Computed values

1. O-covered Ir(111) (0.25 ML, fcc sites, 2×2), surface Ir atom (bonded to H, O and 9 Ir; 1.2 Å below the adsorbate-free surface's top heavy atom; one of 2 alike) beside reacted H2 (split into 2 × H (on Ir)), adsorbed at an areal density of 0.98/nm²: RPBE ΔSCF on r²SCAN+rVV10 geometries (remark: other products may be lower) BE(Ir 4f7/2) relative to the Fermi edge with single-line experimental calibration 60.67 eV, Ir 4f7/2 core-level shift with respect to the substrate line -0.14 eV